{"formula": "V5Ga2C3", "sg": "R-3m", "case": "single boron impurity atom", "xc": "PBEsol", "solution energy of B on the C site [eV]": 0.12, "C-site substitutional solution enthalpy of B at solute saturation [eV]": 0.97, "volume change per B atom substituting for C [Å3]": 1.8}
{"formula": "ZrNbC2", "sg": "R-3m", "case": "single boron impurity atom", "xc": "r2SCAN", "solution energy of B on the C site [eV]": 0.38, "C-site substitutional solution enthalpy of B at solute saturation [eV]": 1.01, "volume change per B atom substituting for C [Å3]": 2.3}